First-principles data

| crystal | space group | case | theory | remark | result |
|---|---|---|---|---|---|
| TiSi2 | Cmcm | dissolved Rh, rich limits set by the pure elements or spontaneous vacancies, ignoring other compounds | PBEsol on r²SCAN geometries | the same calculation in r2SCAN missed its lab check | equilibrium activation energy for diffusion by the Ti vacancy mechanism, relative to its most stable site (Ti-rich limit) 10.66 eV; equilibrium activation energy Q for diffusion via Si vacancies in the Ti-rich limit, measured from its lowest-energy site 1.47 eV; equilibrium activation energy Q for diffusion via Ti vacancies in the Si-rich limit, measured from its lowest-energy site 5.62 eV; equilibrium activation energy for diffusion by the Si vacancy mechanism, relative to its most stable site (Si-rich limit) 2.48 eV |
| ScAl₇N₈ | Cm | potassium dopant on a scandium site, atomically ordered alloy | r²SCAN with HSE06 band edges + a polaron self-interaction correction | the host's gap may be too narrow | (-1/-2) level relative to the valence band maximum 2.79 eV; (-1/-2) level's depth below the conduction band minimum 2.56 eV |
| gaseous Nb(SiMe3)Cl3 | - | name: trichloro(trimethylsilyl)niobium | ωB97M-V//ωB97X-D3(BJ) | not checked against measurements | adiabatic EA 2.38 eV |
| Ti(NH₂)₂I₂ + NH₃ → Ti(NH₂)₃I + HI (gas-phase protonolysis) | - | - | PBE0-D3(BJ)//ωB97X-D3(BJ) | the same calculation in ωB97M-V missed its lab check on activation energies; the saddle lies below the separated products | ΔH‡(298 K) relative to separated reactants on the singlet surface 38.4 kJ/mol |
| amorphous In-Zn oxide (In:Zn = 1:3) | - | Zn atom (bonded to 4 O; 3.15 Å from the defect) at two interstitial H from a split H2 (charge 0; as one H on metal and a hydroxyl; the metals nearest to either H are Zn at 1.6 Å, Zn at 1.7 Å, Zn at 2.5 Å, Zn at 2.5 Å and In at 2.7 Å) | r2SCAN | not checked against measurements; a learned potential made the glass; includes a lasting rearrangement of the glass; with the core hole its sign may differ | initial-state Zn 1s binding energy relative to the average for zinc in the defect-free film 0.07 eV; defect-induced initial-state shift in the Zn 1s binding energy of the same atom 0.23 eV |
| zinc-blende GaAs | F-43m | As on Ga's site next to B on Ga's site, charge +1, spin 1/2, about Cs symmetry, nucleus: As with 1 B at 2.14 Å and 3 Ga at 2.49 Å, 3.43 Å from the atom with the most spin | DD-PBE0 on HSE06 geometries | the isotropic part lacks core polarization | ⁷⁵As isotropic hyperfine coupling constant a_iso 85.6 MHz; b(⁷⁵As) (anisotropic hf term, A∥ = a + 2b) 5.33 MHz |
| hydroxylated α-Al2O3(0001), with 15.3 bridging OH per nm² | - | reaction OH* + H2O2 → OOH* + H2O (surface group's replacement), 1.37 nm² cell | HSE06-D3(BJ)//r²SCAN+rVV10 | not checked against measurements | adsorption energy prior to reaction (negative values indicate binding) -0.76 eV; E_rxn at the preferred site among those considered (non-interacting reactants to non-interacting products) -0.29 eV |
| the product complex of the gas-phase ligand exchange RuCl4 + Zn(C2H5)2 → Ru(C2H5)Cl3 + Zn(C2H5)Cl | - | singlet | ωB97X-D3(BJ) | - | length of the longer additional bond between the reactants (Cl-Zn) 2.56 Å; Mayer bond order of the longer additional Cl-Zn bond between the two reactants 0.25; net charge of the first reactant fragment from Hirshfeld population analysis -0.35 e |
| single gas-phase pair of neutral Os and Tl atoms | - | lowest-energy state found, zero impact parameter, as a function of c.m. collision energy | scalar-relativistic MP2 | not checked against measurements | distance of closest approach r0 at E = 300 eV 1.037 Å |
| monolayer GaS on a polar monolayer of CuBiP2S6 | - | √3×√3 on 1×1 cells, rotated by 30°, the polar layer strained to fit, the polar layer's dipole towards GaS, which lies on its side with the Cu | HSE06 on r²SCAN+rVV10 geometries | not checked against measurements | computed E_gap 2.76 eV |
| Si-O hydrolysis step in acidic wet etching of low-k OSG (modeled by the Si(CH₃)(OH)₂-OSiH₃ cluster) with aqueous H₃O⁺ | - | associative pathway, 2 additional explicit waters, etchant concentration 1 mol/L | ωB97M-V/C-PCM//B3LYP-D4 | this method missed its lab check; the change with temperature is unreliable; probably too high, as the hydronium must stay beside the bond | log10 of the pseudo-first-order Eyring rate constant per bond in s⁻¹ at 80 °C and 1 mol/L etchant -0.6; log10 of the pseudo-first-order Eyring rate constant per bond in s⁻¹ at 160 °C and 1 mol/L etchant 0.3 |
| C at an interstitial site near the interface between (112̄0)-oriented 4H-SiC and its SiO₂ overlayer | - | in amorphous SiO₂, 2.5 Å from interface 2, coordinated by 2 O and 1 Si in charge state +2 and by 2 O and 1 Si in charge state -2 | HSE06 | one site in one model; includes a wider rearrangement of the stack; its rebonding leaves an atom further out short of a bond; the defect moves or rebonds away from this site; this method missed its lab check | effective Hubbard correlation energy U of the defect at charge 0 1.92 eV |
| normal spinel magnesium aluminium oxide | - | ruthenium at an interstitial site | HSE06 | - | shortest Ru–O bond length, q = +5 1.88 Å; shortest Ru–O bond length, q = +3 1.99 Å; shortest Ru–O bond length, q = +2 2.05 Å; shortest Ru–O bond length, q = +1 2.06 Å; shortest Ru–O bond length, q = 0 2.04 Å; shortest Ru–O bond length, q = -1 2.06 Å |
| GaAl₃P₄ | P4̄3m | rhenium dopant on a gallium site, atomically ordered alloy | r²SCAN with HSE06 band edges | - | maximum stable charge state 2 e; lowest stable charge state -1 e |
| metathesis reaction TiH₃I + AlH₃ → TiH₄ + AlH₂I in the gas phase | - | - | collision-limit rate theory on PW6B95-D3(BJ)//ωB97X-D3(BJ) | not checked against measurements; no saddle was found, and the real rate may be far lower; the pair may be trapped as a complex | upper bound on log10(k∞/cm³ molecule⁻¹ s⁻¹) at 100 °C -16.3; upper bound on log10(k∞/cm³ molecule⁻¹ s⁻¹) at 200 °C -14.9; upper bound on log10(k∞/cm³ molecule⁻¹ s⁻¹) at 300 °C -13.9; upper bound on log10(k∞/cm³ molecule⁻¹ s⁻¹) at 400 °C -13.2 |
| wurtzite zinc monoxide | - | platinum dopant on a zinc site, most stable configuration of each charge state | HSE06 | the spin is unsure; not checked against measurements | ΔE^f (q = 0, hydrostatic, ΔV/V0 = -1.5%) 116 meV; ΔE^f (q = 0, hydrostatic, ΔV/V0 = +1.5%) -122 meV; ΔE_form (-2% biaxial strain, (001) plane, q = 0) 405 meV; ΔE_form (+2% biaxial strain, (001) plane, q = 0) -408 meV; E_form(ε = -1%) − E_form(ε = 0), uniaxial σ ∥ [100], q = 0, lowest-energy orientation 30 meV; E_form(ε = +1%) − E_form(ε = 0), uniaxial σ ∥ [100], q = 0, lowest-energy orientation -107 meV |
| interstitial H in amorphous In-Hf-Zn oxide (In:Hf:Zn = 3:1:2) | - | mean over O sites bonded to 1 In + 2 Hf | r2SCAN | a learned potential made the glass; not checked against measurements | energy referenced to the average over O sites, charge +1 0.10 eV |
| monoclinic HfO2(001) on amorphous SiO2 | - | O atom (bonded to 1 Si at 1.62 Å and 1 Hf at 2.02 Å with an angle of 149°; 2.5 Å from the defect's centre; 1.3 Å into the amorphous SiO2 from the interface) at an O vacancy with added 2 H (charge +2; 0.9 Å into the monoclinic HfO2 from the interface) in a stack | r²SCAN ΔSCF on HSE06 geometries | atoms' shifts narrowly missed their lab check; one small model of the interface | ΔBE (O 1s, same atom, with defect minus without) 0.72 eV |
| Zn2SnO4 | P4122 | interstitial Ar | r2SCAN | - | shortest Ar–O bond length, q = 0 2.31 Å |
| SiHCl₃ on Si-terminated CoSi₂(111) with 0.7 iPr-DAD nm⁻² preadsorbed | - | 1.49 nm² cell, iPr-dad: 1,4-diisopropyl-1,4-diazabutadiene | RPBE//rev-vdW-DF2 | the same calculation in rev-vdW-DF2 missed its lab check on clean surfaces; the clean surface's cell may differ in width | weakening of adsorption relative to the clean surface (positive if weaker) -0.07 eV |
| GaAlSb2 | P-4m2 | Mn on Ga's site, an ordered alloy | DD-RSH-CAM | this method missed its lab check | maximum stable charge state 0.00 e; lowest stable charge state -1 e |
| Si-O scission of Si(C(CH₃)₃)(OH)₂-OSiH₃ by H₃PO₄, aqueous phase, low-k or silane-monolayer cluster model | - | associative pathway, 3 additional explicit waters, etchant concentration 1 mol/L | PBE0-D3(BJ)/SMD//B3LYP-D4 | this method missed its lab check; in ωB97M-V/SMD it lies below a neighboring minimum, so is no barrier from that side | free energy of the hydrogen-transfer transition state TS2 with respect to the isolated reactants at 25 °C 87.2 kJ/mol; ΔG‡ for H transfer via TS3 measured from the separated reactants at 25 °C 89.6 kJ/mol |
| cubic BN (F-43m) with Be on 6.25% of the B sites (5.3×10²¹ cm⁻³) | - | periodic array of neutral dopants, at the undoped r2SCAN lattice, site symmetry -43m | r2SCAN | not checked against measurements | mean nearest-neighbour distance of beryllium 1.650 Å; Be off-centering distance 0.00 Å; mean bond distance between the atom to be replaced and its first neighbours in the perfect host crystal 1.563 Å |
| acac elimination, SiCl₃OC(CH₃)(CHC(CH₃)(O))* → acac* + SiCl₃*, on Ni/Si-terminated NiSi(010) (b < a < c axis convention) | - | acac: acetylacetonate | harmonic transition-state theory on RPBE//rev-vdW-DF2 | a lower, chelated state may have been missed; the path may rise further; may include a sideways shift of the top layer, which this method favours; only an estimate, as no saddle converged | log10 kf(200 °C) in s⁻¹ 7.3; log10 kf(300 °C) in s⁻¹ 8.2; log10 kf(400 °C) in s⁻¹ 8.9 |